We ran HSE on SnPbTi<sub>2</sub>O<sub>6</sub> (No. 107) (remark: doubtful: it includes the strain energy of another functional's geometry) and found that its ΔE<sub>mix</sub> vs. P4mm PbTiO<sub>3</sub> and P4mm SnTiO<sub>3</sub> is -4.112 meV per atom.